Calculated properties

## reaction RhF6* → RhF5* + F* on Si-terminated MnP-type RhSi(011) (axes b < a < c) precovered with 3.8 N(CH3)2 per nm², supercell area of 1.58 nm²
r2SCAN+rVV10//rev-vdW-DF2 results
remark: the same calculation in rev-vdW-DF2 missed its lab check on clean surfaces' barriers; the layer rearranges into a higher form than its reference, and a lower one may exist; any barrier to entering the layer is left out
energy of the transition state relative to the gas-phase reactant: -7.18 eV

## the reaction Cu(hfac)(cod)* → Cu(hfac)* + cod* on Al-terminated θ-CuAl2(001) precovered with 3.8 C2H5 per nm², 1.83 nm² cell, cod: 1,5-cyclooctadiene, hfac: hexafluoroacetylacetonate
RPBE//rev-vdW-DF2 results
remark: the surface itself rearranges; the layer rearranges into a higher form than its reference, and a lower one may exist; further bonds break past the saddle
energy of the transition state relative to the gas-phase reactant: 1.68 eV

## surface reaction SiH3N(CH3)2(a) → N(CH3)2(a) + SiH3(a) on Si-terminated Mo3Si(110) with Br preadsorbed at 7.4 atoms nm⁻², supercell area of 1.35 nm²
RPBE//rev-vdW-DF2 results
energy of the transition state relative to the gas-phase reactant: 4.91 eV

## dissociation of adsorbed H2O2 into adsorbed OOH and H on PF3-precovered Rh(111) (3.0 PF3 per nm²), supercell area of 1.01 nm²
optB88-vdW//rev-vdW-DF2 results
remark: the same calculation in rev-vdW-DF2 missed its lab check on clean surfaces' barriers; any barrier to entering the layer is left out; only an estimate, as no saddle converged; further bonds break past the saddle
energy of the transition state relative to the gas-phase reactant: -0.23 eV

## reaction AlH3(N(CH3)3)* → AlH2(N(CH3)3)* + H* on Al/Rh-terminated RhAl(110) precovered with 15.8 Rh per nm², supercell area of 1.01 nm²
RPBE//rev-vdW-DF2 results
energy of the transition state relative to the gas-phase reactant: -2.52 eV

## reaction MoO2(acac)2* → MoO2(acac)* + acac* on Mo(321) precovered with 5.4 CH3 per nm², 1.67 nm² cell, acac: acetylacetonate
RPBE//rev-vdW-DF2 results
remark: the barrier may be far too high, as the path may not begin at the reactant's lowest pose; the layer rearranges into a higher form than its reference, and a lower one may exist; the search may have missed a lower arrangement of the layer; DFT didn't follow the whole path
energy of the transition state relative to the gas-phase reactant: 0.99 eV

## reaction Ir(MeCp)(cod)* → Ir(MeCp)* + cod* on Ir(211) precovered with 7.7 NH per nm², 1.82 nm² cell, cod: 1,5-cyclooctadiene
RPBE//rev-vdW-DF2 results
remark: DFT didn't follow the whole path
energy of the transition state relative to the gas-phase reactant: 2.59 eV

## formation of H* and I* from HI* on Si-terminated tetragonal WSi2(112) precovered with 14.5 × 10¹⁴ F atoms/cm², supercell area of 1.24 nm²
r2SCAN+rVV10//rev-vdW-DF2 results
remark: the same calculation in rev-vdW-DF2 missed its lab check on clean surfaces' barriers; the layer has a lower arrangement that the search missed; the surface itself rearranges; counts from the reactant's rearranged layer; the top may be too high, as its layer is in a higher form than the reactant's; may include a further rebuilding of the surface
energy of the transition state relative to the gas-phase reactant: 0.19 eV
energy of the transition state less that on the clean surface, both relative to the gas: 0.57 eV

## chd* → cyclo[CH2CHCHCHCHCH]* + H* on Ru(0001) with 2.9 PF3 nm⁻² preadsorbed, 1.02 nm² cell, chd: 1,3-cyclohexadiene
RPBE//rev-vdW-DF2 results
remark: any barrier to entering the layer is left out
energy of the transition state relative to the gas-phase reactant: -0.04 eV

## the reaction Ta(CH3)3Cl2* → Ta(CH3)3Cl* + Cl* on Si-terminated TaSi2(10-12) precovered with 17.7 Ta per nm², 1.53 nm² cell
rev-vdW-DF2 results
remark: this method missed its lab check on clean surfaces' barriers; the layer has a lower arrangement that the search missed; the barrier may be far too high, as the path may not begin at the reactant's lowest pose; the surface itself rearranges
energy of the transition state relative to the gas-phase reactant: -4.89 eV
energy of the transition state less that on the clean surface, both relative to the gas: -3.88 eV

## the reaction Si3H8* → SiH3SiH2SiH2* + H* on Co/Si-terminated CoSi(100) precovered with 0.6 iPr-dad per nm², 1.56 nm² cell, iPr-dad: 1,4-diisopropyl-1,4-diazabutadiene
RPBE//rev-vdW-DF2 results
energy of the transition state relative to the gas-phase reactant: -1.78 eV

## SiHCl3* → SiCl3* + H* step on Ni-terminated δ-Ni2Si (100) (indexed with b < a < c) bearing a precoverage of 22.9 Ni per square nanometre, supercell area of 1.05 nm²
r2SCAN+rVV10//rev-vdW-DF2 results
remark: the same calculation in rev-vdW-DF2 missed its lab check on clean surfaces' barriers; may include the slab's own magnetism; the saddle is mainly another motion than the bond's breaking
energy of the transition state relative to the gas-phase reactant: -1.08 eV

## the reaction Al(CH3)2F* → Al(CH3)F* + CH3* on Pt(111)
r2SCAN+rVV10//rev-vdW-DF2 results
remark: the same calculation in rev-vdW-DF2 missed its lab check; further bonds break past the saddle
energy of the transition state relative to the gas-phase reactant: -2.83 eV

## the reaction Ru(Me-amd)2(CO)2* → Ru(Me-amd)2(CO)* + CO* on Al-terminated RuAl(100) precovered with 2.5 CH3 per nm², 1.61 nm² cell, Me-amd: N,N'-dimethylacetamidinate
RPBE//rev-vdW-DF2 results
remark: the barrier may be far too high, as the path may not begin at the reactant's lowest pose; the saddle has no imaginary mode on a rigid slab; any barrier to entering the layer is left out; DFT didn't follow the whole path
energy of the transition state relative to the gas-phase reactant: 1.31 eV

## MoO2Br2* dissociation into MoOBr2* and O* on the Si-terminated (112) surface of tetragonal MoSi2 with 19.4 preadsorbed Mo atoms per nm², supercell area of 1.24 nm²
r2SCAN+rVV10//rev-vdW-DF2 results
remark: the same calculation in rev-vdW-DF2 missed its lab check on clean surfaces' barriers; the barrier may be far too high, as the path may not begin at the reactant's lowest pose
energy of the transition state relative to the gas-phase reactant: -7.17 eV

## reaction SiH3CH3* → CH3* + SiH3* on Si-terminated CoSi2(111) precovered with 3.4 acac per nm², 1.49 nm² cell, acac: acetylacetonate
r2SCAN+rVV10//rev-vdW-DF2 results
remark: the same calculation in rev-vdW-DF2 missed its lab check on clean surfaces' barriers; the layer has a lower arrangement that the search missed; the surface itself rearranges; the layer rearranges into a higher form than its reference, and a lower one may exist; the barrier may be too low, as DFT didn't follow the whole path
energy of the transition state relative to the gas-phase reactant: 0.73 eV

## SiH3N(CH3)2* → SiH2N(CH3)2* + H* on Si-terminated C54-TiSi2(111) with 8.8 Br/nm² preadsorbed, supercell area of 1.36 nm²
optB88-vdW//rev-vdW-DF2 results
remark: the same calculation in rev-vdW-DF2 missed its lab check on clean surfaces' barriers; the layer has a lower arrangement that the search missed; the surface itself rearranges; the search may have missed a lower arrangement of the layer; may include a further rebuilding of the surface; the layer is metastable
energy of the transition state relative to the gas-phase reactant: 0.86 eV

## reaction Ni(CH2CHCH2)(Cp)* → Ni(CH2CHCH2)* + (Cp)* on Al/Ni-terminated NiAl(110) precovered with 5.3 CH3 per nm², supercell area of 0.94 nm²
RPBE//rev-vdW-DF2 results
remark: the saddle has no imaginary mode on a rigid slab; a lower path may have been missed; DFT didn't follow the whole path
energy of the transition state relative to the gas-phase reactant: 2.38 eV

## reaction AlH(CH3)2* → AlH(CH3)* + CH3* on Al/Ir-terminated IrAl(110) precovered with 9.8 F per nm², supercell area of 1.02 nm²
RPBE//rev-vdW-DF2 results
remark: the layer has a lower arrangement that the search missed; the saddle has no imaginary mode on a rigid slab; the surface itself rearranges; the layer rearranges into a higher form than its reference, and a lower one may exist; the search may have missed a lower arrangement of the layer; may include a further rebuilding of the surface
energy of the transition state relative to the gas-phase reactant: -2.72 eV

## ScI3* dissociation to ScI2* and I* on the Al/Sc-terminated Al3Sc(111) surface at a preadsorbed Al coverage of 16.4 nm⁻², supercell area of 1.16 nm²
RPBE//rev-vdW-DF2 results
remark: the barrier may be too high, as the path starts above the reactants' lowest state; the saddle has no imaginary mode on a rigid slab; the surface itself rearranges; the saddle is mainly another motion than the bond's breaking
energy of the transition state relative to the gas-phase reactant: -1.33 eV
energy of the transition state less that on the clean surface, both relative to the gas: 0.22 eV